{"compound": "SrPdTeO₆", "space_group": "P312", "method": "DFT (r2SCAN)", "remark": "signs depend on the cell's orientation", "piezo coefficient d14 [pC/N]": -2.4, "piezo coefficient d22 [pC/N]": -2.9}